## orthorhombic Ti$_3$NbC$_4$ (Cmmm)
r2SCAN+rVV10 results
frequency of ⁹³Nb's highest NQR line: 0.99 MHz